First-principles data

Ta2OsRu in C2 was studied in RPA@r²SCAN, where its E_mix (ref. TaRu and TaOs, both Imma) equals -6.317 meV per atom.